Computed values

crystal; symmetry; method; remark; magnetization M [μ_B/atom]
Ni4FeS4 (nickel iron sulfide); I-42m, tetragonal; DFT-r2SCAN; -; 0.01
K3Sc(BO3)2; P-3m1; r²SCAN0; -; 0.00
RbTe; P63/mmc; DFT-r2SCAN; -; 0.00
Hg2ZnSe3 (mercury zinc selenide); Imm2, orthorhombic; r²SCAN+rVV10; -; 0.00
NbV2S; Cmcm; DFT-r2SCAN; -; 0.00
Ni3V2O8; Cmce; DFT-r2SCAN; the magnetic order is undecided; 0.15
Sc6WO12 (scandium tungsten oxide); R-3, rhombohedral; DFT-r2SCAN; -; 0.00
LiSr3TaO6 (lithium strontium tantalum oxide); R-3c, rhombohedral; DFT-r2SCAN; -; 0.00